Crystal; Space group; System; Method; Remark; net magnetization [μ_B/atom]
B2Ba2CoO6; C2/m; (1 0 0) face, slab thickness = 4.2 Å; r²SCAN+rVV10; not the ground state; 0.27
Br2Cl2CuRb2; Cmce; (0 0 1) face, slab thickness = 10.7 Å; DFT-LDA; -; 0.14
FePd3Cu; Cmcm; -; HSE06 hybrid DFT; -; 0.87
FeCo4Pt; P6/mmm; -; BEEF-vdW; -; 1.62
O8Sc2V3; C2/m; (1 0 0) face, slab thickness = 14.9 Å; r²SCAN+rVV10; -; 0.38
double perovskite In2MnNiO6; -; (0 1 0) face, slab thickness = 8.0 Å; HSE06 hybrid DFT; -; 0.50
Heusler AlCo2Zr; -; (1 1 0) face, slab thickness = 10.6 Å; rVV10; -; 0.00
Eu2ZnIn3; Cm; -; r2SCAN meta-GGA; -; 2.33
CoAgAl2; P-3m1; (11-20) surface, 8.5 Å film; r2SCAN meta-GGA; -; 0.31
dipotassium hexabromoosmate; C2/m; (1 1 0) face, slab thickness = 17.6 Å; r2SCAN meta-GGA; -; 0.22
Fe2RhTi; F-43m; (1 1 0) face, slab thickness = 8.3 Å; SCAN+rVV10; doubtful; 1.21
CoCuP2Sr2; P-6m2; (11-20) face, slab thickness = 7.8 Å; r2SCAN meta-GGA; -; 0.33